{"compound": "Li2TiCl6", "space_group": "R-3", "method": "HSE06+D3", "lowest zone-center optical phonon frequency (negative if imaginary) [1/cm]": 93.27}
{"compound": "NaAlS2", "space_group": "I-42d, tetragonal", "system": "on the lattice of AgAlS2", "method": "DFT (r2SCAN)", "lowest zone-center optical phonon frequency (negative if imaginary) [1/cm]": 69.24, "relative permittivity εr (electronic contribution, averaged over directions)": 3.722, "long-wavelength refractive index n∞ averaged over polarisation directions": 1.929, "extraordinary minus ordinary refractive index": 0.060}
{"compound": "PbSn4S5", "space_group": "R-3m, rhombohedral", "method": "DFT (r2SCAN)", "lowest zone-center optical phonon frequency (negative if imaginary) [1/cm]": -69.22}
{"compound": "InCdVBr6", "space_group": "P312", "system": "on the lattice of InMnVBr6", "method": "DFT-PBEsol", "lowest zone-center optical phonon frequency (negative if imaginary) [1/cm]": 17.27}
{"compound": "V2O", "space_group": "P-3m1", "method": "DFT-PBEsol", "lowest zone-center optical phonon frequency (negative if imaginary) [1/cm]": 100.5}
{"compound": "LaRhP", "space_group": "I41md, tetragonal", "system": "-2.4% uniaxial strain along [110]", "method": "DFT-PBEsol", "lowest zone-center optical phonon frequency (negative if imaginary) [1/cm]": 85.80}
{"compound": "Al2GeTe", "space_group": "I-42d, tetragonal", "method": "PET-MAD-S 1.6 (machine-learned potential)", "lowest zone-center optical phonon frequency (negative if imaginary) [1/cm]": 80.54}
{"compound": "ZrAgGe2", "space_group": "P4/nmm, tetragonal", "method": "hybrid DFT (HSE06)", "lowest zone-center optical phonon frequency (negative if imaginary) [1/cm]": 76.69}
{"compound": "V2AlC MAX phase", "space_group": "P63/mmc, hexagonal", "method": "optB88-vdW", "lowest zone-center optical phonon frequency (negative if imaginary) [1/cm]": 95.62}
{"compound": "La2Ni4ZnGe3", "space_group": "P-4m2, tetragonal", "system": "on the lattice of La2Rh4ZnGe3", "method": "DFT (r2SCAN)", "lowest zone-center optical phonon frequency (negative if imaginary) [1/cm]": 55.58}
{"compound": "GaAlBiSb", "space_group": "Cc", "system": "+3% shear strain between [001] and [010]", "method": "PET-OMat-S (machine-learned potential)", "lowest zone-center optical phonon frequency (negative if imaginary) [1/cm]": 42.55}
{"compound": "ZrCuIn", "space_group": "P63mc, hexagonal", "system": "on the lattice of ZrAuIn", "method": "HSE12s", "lowest zone-center optical phonon frequency (negative if imaginary) [1/cm]": 86.74}